* short-circuited Ta(110)/wurtzite GaN(0001)/Ta(110) capacitor, 8 cation planes thick, bcc Ta strained to fit the film, single domain, at the interface that the polarization points away from: r2SCAN+rVV10 (remark: not checked against measurements; an interface reacted) areal density of contacts from the film's N to the electrode's Ta 43.4 per nm², shortest length of contacts from the film's N to the electrode's Ta 2.03 Å, mean length of contacts from the film's N to the electrode's Ta 2.13 Å, areal density of contacts from the film's Ga to the electrode's Ta 34.2 per nm², shortest length of contacts from the film's Ga to the electrode's Ta 2.63 Å, mean length of contacts from the film's Ga to the electrode's Ta 2.94 Å